First-principles data

r2SCAN+rVV10 gives a (110)-oriented SnO surface (No. 64) (top layer O, then Sn, pattern: 1 of 2 that end so) a surface formation energy of 0.3 J/m².

HSE06 predicts that a (001)-oriented KCuZrSe₃ surface (No. 63) (top layer half a plane of KCuSe, then Se, from the bulk band edges) has a conduction band minimum below the vacuum level of 3.9 eV.

r²SCAN gives a neutral vacancy on the Te sublattice (V_Te) in Pd₅Te (No. 12) (Te-rich growth conditions) (remark: ends as Pd on Te's site beside a vacancy of Pd) an unrelaxed defect formation energy of 2.94 eV and a ΔM_net of 0.0 μ_B.

r2SCAN+rVV10 with HSE06 band edges predicts that a vacancy on the S sublattice (V_S) in InS (No. 160) (3a position with (x, y, z) = (0, 0, 0.5)) has a (0/−) level relative to the valence band maximum of 1.48 eV and a (0/−) level's depth below the conduction band minimum of 0.18 eV.

r²SCAN gives a (101̄1)-oriented HfZrAu₂Ga₂ surface (No. 187) (top layer Au, then Zr) a workfunction of 4.2 eV.

r²SCAN predicts that a (103)-oriented Ruddlesden-Popper SrLa₂Al₂O₇ surface (top layer half a plane of Sr, then O) has a Δz of surface Sr (positive away from the slab center) of -0.22 Å.

r2SCAN+rVV10 predicts that a (201̄)-oriented Ta₂PtS₆ surface (No. 12) (top layer S, then 2 S) has a Δz of surface S (positive away from the slab center) of 0.01 Å.

r²SCAN gives the Cr–Y antisite pair in Y₂Cr₂C₃ (No. 12) (charge: 0) an E_f (close antisite pair) of 3.76 eV.